DFT results

[transition-state theory on ωB97M(2)//PBE0-D3(BJ)] gas-phase reaction W(OEt)5 → WH(OEt)4 + MeCHO (remark: not checked against measurements; the saddle lies below the separated products): log10 of the high-pressure rate constant in s⁻¹ (200 °C) = -5.4, log10 of the high-pressure rate constant in s⁻¹ (300 °C) = -2.1, log10 of the high-pressure rate constant in s⁻¹ (400 °C) = 0.2
[optB86b-vdW] a 5-layer stack of GaS in AbbA BccB CaaC AbbA BccB stacking, sites lettered from the bottom, anions in capitals (remark: not checked against measurements): lattice constant (fixed at the lone layer's) = 3.592 Å, interlayer binding energy (per interface) = 19.28 meV/Å², electrostatic potential step (vacuum above minus below) = -62.5 mV, out-of-plane 2D polarization (positive upward) = -0.553 pC/m
[r2SCAN] amorphous In-Ga-Zn-O (In:Ga:Zn = 1:4:1), 11 O atoms (those within 4 Å of the defect) at an O vacancy (charge +2; the missing O was bonded to 1 In and 2 Ga; nearest metals In at 2.2 Å, Ga at 2.7 Å, Ga at 2.8 Å, In at 3.3 Å and Ga at 3.5 Å) (remark: not checked against measurements; a learned potential made the glass; without the cell's charged background, about 0.2 eV higher per unit of positive charge): mean initial-state O 1s binding-energy shift (relative to the same atoms without the defect) = 0.13 eV
[r2SCAN] tetragonal (P42/nmc) HfO2 with Sc on 12.5% of the cation sites and compensating vacancies on 3.12% of the O sites, stress-free, one quasi-random Hf28Sc4O62 cell (remark: the same calculation in r2SCAN+rVV10 missed its lab check; the tetragonal cell is distorted, and is tetragonal only on average): mean static permittivity (at fixed strain) = 39.4, lowest principal static permittivity (at fixed strain) = 19.7, middle principal static permittivity (at fixed strain) = 31.4, highest principal static permittivity (at fixed strain) = 67.0
[r²SCAN on HSE06 geometries] β-Si3N4, Y on the Si site (YSi), charge +1, spin 1, about Cs symmetry, nucleus: N with 3 Si at 1.73 to 1.75 Å, 2.59 Å from the atom with the most spin (remark: in a test radical the isotropic part was over 25% off the all-electron value): isotropic ¹⁴N hyperfine coupling a = 6.92 MHz, axial ¹⁴N hyperfine coupling b (A∥ = a + 2b) = 3.28 MHz
[r2SCAN] amorphous In-Ga-Zn-O (In:Ga:Zn = 4:2:3), Zn atom (bonded to 4 O; 3.39 Å from the defect) at an O vacancy holding one H (charge -1; as H on metal; the missing O was bonded to 1 In, 1 Ga and 1 Zn; nearest metals Zn at 1.8 Å, In at 1.8 Å, In at 2.8 Å, In at 2.9 Å and Ga at 3.1 Å) (remark: such values missed their lab check; a learned potential made the glass; metals trap two of the electrons, and in HSE06 such forms are almost never as stable as charge +1): quadrupole coupling C_Q of ⁶⁷Zn = 18.1 MHz, field-gradient asymmetry η = 0.79
[HSE06 on r²SCAN geometries] amorphous In-Ga-Zn-O (In:Ga:Zn = 10:1:1), In atom (bonded to 6 O; 3.82 Å from the defect) at interstitial H (charge +1; as a hydroxyl; nearest metals Zn at 2.2 Å, In at 2.5 Å, In at 2.6 Å, In at 2.7 Å and In at 2.9 Å) (remark: such values missed their lab check, which had only other elements; a learned potential made the glass): quadrupole coupling C_Q of ¹¹⁵In = -248 MHz
[r2SCAN] amorphous In-Ga-Zn-O (In:Ga:Zn = 1:3:2), O atom (bonded to 2 Ga and 1 Zn; 2.70 Å from the defect) at an O vacancy holding one H (charge -1; as H on metal; the missing O was bonded to 3 Ga; nearest metals Ga at 1.6 Å, Ga at 1.8 Å, Ga at 2.1 Å, Ga at 3.4 Å and Ga at 3.6 Å) (remark: such values missed their lab check; a learned potential made the glass; metals trap two of the electrons, and in HSE06 such forms are almost never as stable as charge +1): quadrupole coupling C_Q of ¹⁷O = 5.00 MHz, field-gradient asymmetry η = 0.83
[rev-vdW-DF2] a single Mn adatom on bare θ-TaN(0001), ending in Ta: distance to the nearest Ta atom (at the easiest hop's saddle) = 2.59 Å, height above the clean surface's outermost atom (at the easiest hop's saddle) = 2.08 Å, Bader charge (at the easiest hop's saddle) = -0.03 e, magnitude of its Hirshfeld spin moment (at the easiest hop's saddle) = 3.87 μB
[rev-vdW-DF2 on r²SCAN+rVV10 geometries] hydrogenated amorphous silicon carbonitride (SiCN:H) with 39% H (modelled as Si36N22C28H54), one CO2 molecule, at one cell's bottleneck, in a ring of 13 Si, 10 C and 3 N atoms, centred 1.98 Å from the nearest atom of the undisturbed glass, closest contact O to H 2.27 Å (remark: not checked against measurements; the glass is a bond-switching model; for the intact gas, which may also react with the glass): barrier to permeation (highest point of the easiest path through the glass, relative to the free gas) = 0.32 eV, barrier to diffusion (highest point of the easiest path through the glass, relative to the lowest site) = 0.74 eV
[PBEsol ΔSCF on r²SCAN+rVV10 geometries] clean Cu(111), Hf atom (bonded to 4 Cl, and to 4 Cu of the surface) of intact adsorbed HfCl4, adsorption density 1.14 nm⁻² (remark: its lab check passed, but had no case like this; its calibration, in a metal, may not carry over; less sure for a transition metal in a compound): core-level Hf 4f7/2 binding energy (from the Fermi level, calibrated to one measured line) = 15.75 eV
[r²SCAN on r²SCAN+rVV10 geometries] clean TiN(100), Al atom (bonded to 3 C, and to N of the surface) of intact adsorbed AlEt3, adsorption density 0.86 nm⁻² (remark: the hole is probably overscreened in this small cell): Bader charge of Al (with the core hole, counting its charge) = 2.29 e, adsorbate's gain of Bader electrons with the core hole (which overstates the charge transfer) = 0.50
[r2SCAN] B at the Σ17 (530)[001] symmetric tilt grain boundary in bcc Mo, one solute atom per 0.87 nm² (remark: only its sign was checked against measurements): Rice-Wang change in the work of separation per solute atom (negative if embrittling) (solute at its most stable site on either fracture surface) = 0.17 eV, change in the work of separation per area (solute at its most stable site on either fracture surface) = 0.03 J/m²
[r²SCAN+rVV10] monoclinic (P21/c) HfO2 with Mg on 3.12% of the cation sites and compensating vacancies on 1.56% of the O sites, clamped to the polar phase's (111) plane at -1% biaxial strain, in its own lowest orientation, one quasi-random Hf31MgO63 cell (remark: the monoclinic phase is strongly distorted): effective coordination number of Mg = 5.3, mean bond length of Mg = 2.092 Å, effective coordination number of Hf = 6.3, mean bond length of Hf = 2.110 Å, effective coordination number of O = 3.3, mean bond length of O = 2.113 Å
[detailed balance with unit sticking on rev-vdW-DF2] CO(ads) on TaSi2(10-12) with Si termination (remark: this method missed its lab check on binding energies): log10 of the desorption rate constant in s⁻¹ (200 °C) = 1.2, log10 of the desorption rate constant in s⁻¹ (300 °C) = 3.7, log10 of the desorption rate constant in s⁻¹ (400 °C) = 5.4
[transition-state theory on optB88-vdW//r²SCAN+rVV10] amorphous MoO3, OH coverage 4.1 nm⁻² (native MoOx model), reaction O-H* + HfCp2Me2 → O-Hf(C5H5)2Me* + CH4 (HfCp2Me2 = bis(cyclopentadienyl)dimethylhafnium), 1.46 nm² periodic slab, gas held at 10 Pa (remark: r2SCAN+rVV10 missed its lab check on sticking probabilities; an upper limit; from a constrained structure, not a true saddle; one patch of a glass that a learned potential made; with estimated vibrations): log10 of the net rate per site in s⁻¹, ignoring competing reactions (150 °C) = 0.3, log10 of the net rate per site in s⁻¹, ignoring competing reactions (250 °C) = -0.1, log10 of the net rate per site in s⁻¹, ignoring competing reactions (350 °C) = -0.4, log10 of the net rate per site in s⁻¹, ignoring competing reactions (450 °C) = -0.6
[r2SCAN] a-Ga2O3, O atom (bonded to 3 Ga at 1.85 to 2.01 Å) (the lower in coupling of 2 such), pristine structure from quench run 2 (remark: such values missed their lab check; a learned potential made the glass; the sign means little, as η is near 1): quadrupole coupling C_Q of ¹⁷O = 3.81 MHz, field-gradient asymmetry η = 1
[rev-vdW-DF2 on r²SCAN+rVV10 geometries] single Ti adatom on suspended graphene with a 555-777 divacancy (3 pentagons, 3 heptagons) (remark: not checked against measurements; assumes that the spin changes freely): barrier to pass through the sheet from where it lands = 3.65 eV
[r2SCAN] S substituting for Ti at the metastable form of the coincidence interface of C54 TiSi2(001) with N-terminated TiN(111), 1 solute atom/1.38 nm², supercell matching 7:19 surface cells, rotation θ = 4.2°, ε(TiN) = -3.1%, -3.6%, with a < b < c (remark: not checked against measurements; an idealized interface, with no sites tried inside the TiN; the clean interface may be only metastable; the solute relaxes over 1 Å off that site): segregation energy from a substitutional site in bulk TiSi2 (negative if bound) (most stable site) = -2.56 eV
[r²SCAN+rVV10] anatase TiO2(001) hydroxylated to 4.7 terminal OH groups/nm², N atom (in C6H19N2Si, which has no bond to the surface; bonded to 2 C and Si) of reacted SiMe2(NMe2)2 (turned into C6H19N2Si (with H from the slab, with no bond to the surface)), adsorption density 0.78 nm⁻² (remark: the real surface's full reconstruction is left out; other products may be lower): shortest bond length N-C = 1.45 Å, longest bond length N-C = 1.46 Å, bond length N-Si = 1.69 Å, height above the adsorbate-free surface's top heavy atom = 2.8 Å
[DD-PBE0 on HSE06 geometries] GaN, H in an interstitial position complexed with interstitial N (H_i–N_i), charge +1, spin 1/2, about C1 symmetry, nucleus: Ga with 4 N at 1.90 to 1.94 Å, 1.92 Å from the atom with the most spin: quadrupole coupling eQVzz/h of ⁶⁹Ga = 24.4 MHz, net spin on the atom (in its Voronoi cell) = -0.004 electrons
[PBEsol ΔSCF on HSE06 geometries] SiO2/4H-SiC(11-20), Si atom (bonded to 2 O at 1.61 to 1.65 Å and 2 C at 1.89 to 2.10 Å; 1.4 Å from the defect's centre; 0.5 Å into the amorphous SiO2 from the interface) at an O vacancy (charge 0; 0.6 Å into the amorphous SiO2 from the interface) in a stack (remark: atoms' shifts narrowly missed their lab check; one small model of the interface; the frozen core made Si's shifts 12% too large in test molecules; includes this model's interface dipole): core-level Si 2p binding-energy shift (relative to the mean line inside the 4H-SiC without the defect) = 1.57 eV, initial-state part of the Si 2p shift (relative to the mean line inside the 4H-SiC without the defect) = 1.19 eV, final-state (screening) part of the Si 2p shift (relative to the mean line inside the 4H-SiC without the defect) = 0.38 eV
[CCSD(T)//ωB97X-D3(BJ)] the gas-phase ion-pair formation e⁻ + AlMe(O2CH) → AlMe⁺ + O2CH⁻ + e⁻ (remark: not checked against measurements): thermochemical threshold energy at 0 K = 8.57 eV
[LAK on r²SCAN geometries] amorphous In-Ga-Zn-O (In:Ga:Zn = 1:2:1), O atom (bonded to 1 In, 1 Ga and 1 Zn; to 1 In, 1 Ga and 2 Zn without the defect; 2.77 Å from the defect) at interstitial H (charge -1; as H on metal; nearest metals Zn at 1.6 Å, Ga at 1.8 Å, In at 3.1 Å, Ga at 3.2 Å and Ga at 3.2 Å) (remark: such values missed their lab check; a learned potential made the glass; usually not the lowest form at this charge): quadrupole coupling C_Q of ¹⁷O = 4.46 MHz
[HSE06 on r²SCAN geometries] amorphous In-Ga-Zn-O (In:Ga:Zn = 1:3:6), Zn atom (neighbours O at 1.90, 1.92 and 2.01 Å; nearest metal Ga at 2.83 Å; 2.14 Å from the defect) at an O vacancy (charge +1; the missing O was bonded to 1 Ga and 3 Zn; nearest metals Ga at 1.8 Å, Zn at 1.9 Å, Zn at 2.1 Å, Zn at 2.6 Å and Zn at 3.3 Å) (remark: a learned potential made the glass; this form is never the stable one in HSE06): net s spin on the atom (in its PAW sphere) = 0.008 electrons, net p spin on the atom (in its PAW sphere) = 0.020 electrons, net d spin on the atom (in its PAW sphere) = 0.012 electrons
[RPBE-D3//r²SCAN+rVV10] SiH3 adsorbed on clean Ge(100)-(2×2), primitive cell, buckled dimers, non-dissociative adsorption, θ = 0.78 nm⁻² (remark: the same calculation in r2SCAN+rVV10 missed its lab check): adsorption energy (negative if bound) = -2.07 eV
[LAK on r²SCAN geometries] amorphous InGaZnO4, O atom (bonded to 1 Ga and 2 Zn; to 1 In, 1 Ga and 2 Zn without the defect; 3.31 Å from the defect) at interstitial H (charge -1; as a hydroxyl; nearest metals In at 2.5 Å, In at 2.5 Å, In at 2.6 Å, Zn at 2.9 Å and Ga at 3.1 Å) (remark: such values missed their lab check; a learned potential made the glass; metals trap two of the electrons, and in HSE06 such forms are almost never as stable as charge +1; includes a lasting rearrangement of the glass): quadrupole coupling C_Q of ¹⁷O = -3.67 MHz
[r2SCAN] NbSi2 (P6_222), Si substituting for Nb in an off-center position: relaxation volume (243-site supercell) = 0.9 Å³, distance from the defect atom to the nearest Si atom = 2.37 Å, displacement of the Si defect atom from the center of its site = 0.76 Å, Bader charge of the Si defect atom = -0.14 e
[LC-ωPBE-D3(BJ)/SMD//B3LYP-D4 with no outer waters] aqueous conversion of [RuF2(OH)2(H2O)2]⁻ (octahedral, doublet) to [RuF2(OH)2]⁻ (square planar, quartet), balanced with H2O(l) (remark: not checked against measurements): standard Gibbs energy change at 25 °C = -16.2 kJ/mol
[TASK on r²SCAN geometries] B-doped 3C-SiC (F-43m) with 6.25% of the C sites substituted (3.0×10²¹ cm⁻³), neutral dopants arranged periodically, fixed undoped r2SCAN cell, without spin-orbit interaction (remark: the same calculation in HSE06 missed its lab check): optical effective mass (undoped host with as many holes in rigid bands) = 0.698 m_e, unscreened plasma energy (undoped host with as many holes in rigid bands) = 2.44 eV
[LAK on r²SCAN geometries] amorphous In-Ga-Zn-O (In:Ga:Zn = 3:2:1), O atom (bonded to 3 In and 1 Ga; 2.70 Å from the defect) at interstitial H (charge -1; as a hydroxyl; nearest metals Ga at 2.4 Å, Zn at 2.6 Å, In at 2.7 Å, Ga at 2.8 Å and In at 2.9 Å) (remark: such values missed their lab check; a learned potential made the glass; it may ionize in a larger cell; metals trap two of the electrons, and in HSE06 such forms are almost never as stable as charge +1): quadrupole coupling C_Q of ¹⁷O = -1.23 MHz
[r²SCAN ΔSCF on r²SCAN+rVV10 geometries] bare C54-TiSi2(001), C atom (in C12H29N3Ta; bonded to N and 3 C) of reacted Ta(NtBu)(NEt2)3 (split into C12H29N3Ta (on Si and Ti) and C4H10N (on Si and Ti)), coverage 0.64 per nm² (remark: its lab check passed, but had no case like this; the thin slab distorts; the surface is metastable, as it has a lower form; other products may be lower): core-level C 1s binding energy (from the Fermi level, calibrated to one measured line) = 286.27 eV